Computed values

Calculations on a Ge atom occupying a Si lattice site in CoAl₆Si₂ (space group P31m) (1 out of 12) with BLYP (remark: doubtful: it includes the strain energy of another functional's geometry) yield an energy of substitution of -0.01 eV.

Calculations on As substituting for Se (next to 1 Mn, 1 Nb and 2 V) in NbVMnSe4 (space group P1) (1 in 16) with PET-OMat-S (machine-learned potential) yield an energy of substitution of 1.00 eV.

With DFT-r2SCAN, we obtain for a Na atom occupying a K lattice site in K₂HfH₆ (space group P6̄2m) (1 out of 12) an energy of substitution of 0.28 eV.

With DFT-HSE06, we obtain for a Sc atom occupying a Ca lattice site in CaTiNbIr₂ (space group I4̄m2) (1 out of 5) an energy of substitution of -0.31 eV.